With r²SCAN, we obtain for C substituting for Si at the C-core 30° basal Shockley partial dislocation in SiC (silicon carbide) (No. 186) (4H polytype, Burgers vector 1/3⟨1-100⟩, line along ⟨11-20⟩, glide plane (0001), core structure: glide set, with its core atoms paired along the line, one defect per 12.3 Å of line) (remark: this method missed its lab check in Si) an E_b to the dislocation (E_b > 0 attractive), E_F − E_VBM = 0.44 eV of 0.66 eV and an E_b to the dislocation (E_b > 0 attractive), E_F − E_VBM = 1.85 eV of 0.74 eV.

With r²SCAN, we obtain for a single F atom inserted into amorphous W₄N (in one cell, at the highest saddle of the easiest endless path, with nearby atoms W 2.03, W 2.11, W 2.12, W 2.58 Å away) (remark: a learned potential made the glass) a partial charge on fluorine from Bader analysis of -0.82 e, an approximate partial volume of F of 10.8 Å3 and a maximum atomic displacement in the host (occurring for W) of 0.38 Å.

Calculations on a single interstitial Ti atom in a-HfAl₂O₅ (defect charge +4, E_F at mid-gap, mean over cells (lowest-energy site in each)) with r²SCAN+rVV10 on r²SCAN geometries (remark: not checked against measurements; a learned potential made the glass; the glass settled further in some cells) yield an E_sol (ref. bulk Ti) of -3.26 eV and an E_sol (ref. free Ti atom) of -8.14 eV.

Calculations on the band of the bend of CH bonded to two C and Co (mixed with the C-C stretch of CH bonded to two C and Co; the 4th highest in wavenumber of 6 such; 2 modes per cell) at the reacting site after the step CoCp(CO)2 → Co(C5H5)(CO)* + CO* on bare Mo(110) (1.1 nm² cell) with GGA-PBEsol (remark: not checked against measurements; the product may have lower forms) yield an I_IR per cell (E ⊥ surface) of 0.9 km/mol.

With DD-PBE0 on HSE06 geometries, we obtain for Li on Al's site next to Mg on Al's site in wurtzite AlN (P63mc) (charge -1, spin 1, about Cs symmetry, nucleus: Mg with 4 N at 2.01 to 2.05 Å, part of the defect, 2.02 Å from the atom with the most spin) a ²⁵Mg NQCC of 5.53 MHz and a spin density integrated over the atom's Voronoi cell of 0.003 electrons.

Calculations on Cr on Zn's site in MgZnO2 (Pmc21) (an ordered alloy) with r²SCAN yield a Bader charge of the Cr atom in charge state +2 of 2.00 e, a Bader charge of the Cr atom in charge state +1 of 1.79 e and a Bader charge of the Cr atom in charge state 0 of 1.43 e.

With r²SCAN+rVV10, we obtain for the etch step *RhF3 + *F → RhF4(g) (the Rh is an adatom, and takes F from the terrace) on Rh(111) with a terrace F coverage of 1.0 nm⁻² (in-plane supercell area: 0.99 nm2) (remark: r2SCAN+rVV10's magnetism here may be an artefact) a Bader charge on the reacting F atom in the transition state of -0.64 e.

With r²SCAN+rVV10, we obtain for a loss peak (mostly the O-H stretch of hydrogen-bonded OH bonded to Si) in the infrared difference spectrum (after less before, reacting groups only, field normal to the surface, 20 cm-1 line width) of the step O-H* + Si(nPr)(OMe)3 → O-Si(OMe)3* + C3H8 on amorphous SiO2 with 4.1 OH per nm² (1.5 nm² cell) (remark: not checked against measurements; one small patch, and a learned potential made the glass; the product may have lower forms) an I_IR lost per cell (one line of equal height) of 12 km/mol.

With r²SCAN on HSE06 geometries, we obtain for Co replacing La in hexagonal lanthana (charge -2, spin 1, about C1 symmetry, nucleus: O with 1 Co at 2.29 Å and 5 La at 2.54 to 2.84 Å, 2.29 Å from the atom with the most spin) (remark: in a test radical the isotropic part was over 25% off the all-electron value) a Fermi contact hyperfine coupling a_iso of ¹⁷O of -14.1 MHz and an A_dip(¹⁷O) (A∥ = A_iso + 2A_dip) of -3.76 MHz.

Calculations on the oxidation of the Si-H bond of Si(OH)-H on an edge of an H-saturated ten-atom Si cage, a cluster model of the (100) silicon face, by H₂O₂ in aqueous NH₃ (1 mol dm⁻³ preassociated etchant, 3 further water molecules treated explicitly, oxidation in more than one elementary step) with r²SCAN-D4/SMD//B3LYP-D4 (remark: this method missed its lab check) yield a Gibbs free energy of the reactant complex relative to the separated reactants at 25 °C of 5.9 kJ mol⁻¹, a first transition-state free energy with respect to infinitely separated reactants (silicon–oxygen bond formation and hydrogen transfer, 25 °C) of 39.0 kJ mol⁻¹, a ΔG(separated reactants → intermediate adduct) at 25 °C of 28.1 kJ mol⁻¹, a ΔG‡ of TS2 for H transfer with O–H formation, Si–H cleavage and O–O cleavage at 25 °C, measured from the separated reactants of 32.0 kJ mol⁻¹ and a product-complex free energy at 25 °C, referenced to the free reactants of -424.1 kJ mol⁻¹.

With LAK on r²SCAN geometries, we obtain for an O atom (bonded to 1 In and 2 Ga; 2.74 Å from the defect) at interstitial H (charge -1; as H on metal; nearest metals Zn at 1.7 Å, In at 1.8 Å, Ga at 2.8 Å, Ga at 2.9 Å and Ga at 3.4 Å) in amorphous mixed oxide of indium, gallium and zinc in the atomic proportions 1:4:1 (remark: such values missed their lab check; a learned potential made the glass; usually not the lowest form at this charge) a ¹⁷O C_Q of 4.60 MHz.

Calculations on an O atom (bonded to 3 Pt of the surface) of reacted N2O (split into N2 (on Pt) and O (on Pt)) on clean Pt(111) surface (θ = 0.94 nm⁻²) with r²SCAN ΔSCF on r²SCAN+rVV10 geometries (remark: not checked against measurements; other products may be lower) yield a ΔBE(O 1s) vs. O bonded to N in N₂O(g) (adsorbate-free surface work function Φ added) of -6.08 eV, an O 1s BE shift, initial-state part (adsorbate-free surface WF added, reference: O bonded to N in gas-phase N₂O) of 0.10 eV and an O 1s BE shift due to final-state effects, referenced to O bound to N in N₂O vapor (WF of the adsorbate-free surface added to the BE) of -6.18 eV.

With rev-vdW-DF2//r²SCAN+rVV10, we obtain for the etch step CF4(g) → CF3 (on 1 Ni) + F (on 3 Ni) (CF4 breaking its C-F bond) on clean Ni(111) surface (in-plane supercell area: 0.83 nm2) (remark: not checked against measurements) an activation energy from the adsorbed state of 1.68 eV, an E_TS relative to the separated reactants of 1.55 eV, a reverse barrier of 1.78 eV and an overall barrier (largest rise from any state to a later one) of 1.68 eV.

With r²SCAN + T-matrix and Boltzmann transport, we obtain for Fe on Ga's site in ZnInGaO4 (R3m) (ordered model, charge +1, 4 unpaired electrons, no free-carrier scattering, 1e20 defects/cm³) (remark: this method missed its lab check on dopants that give free carriers; the defect's scattering is probably a little low; leaves out scattering by the defect's spin or reorientation; the change in the bonds probably reaches beyond the atoms calculated; the real, disordered material conducts heat much less well) a lattice contribution to the thermal conductivity in the c direction at 300 K of 16.9 W/(m·K).

With DFT-LDA, we obtain for layered hexagonal (held flat) AlN with Y on 16.7% of the cation sites, with the dopants filling whole columns along c (stress-free, Al40Y8N48 cell) (remark: the same calculation in HSE06 missed its lab check) a calculated band gap E_g (counting any defect levels) of 1.53 eV.

Calculations on Al-site Zn near the a-Al₂O₃/a-In₃GaZn₂O₈ interface (0.3 Å deep in the a-In₃GaZn₂O₈ layer measured from interface 1, bonded to 5 O) with r²SCAN (remark: one site in one model; a metastable level in HSE06; the glass itself may hold the carrier; the same calculation in HSE06 missed its lab check) yield a 0/-1 trap level above the valence band edge of amorphous In₃GaZn₂O₈ of 0.25 eV.